{"formula": "amorphous HfO2 with 6.7 OH per nm²", "case": "1-hexyne adsorbed, 1.19 nm² cell", "xc": "r2SCAN+rVV10", "remark": "one patch of a glass that a learned potential made", "closest H···Hf contact, H of the molecule to Hf of the surface [angstrom]": 2.94, "net Bader charge of the adsorbed molecule [e]": 0.02}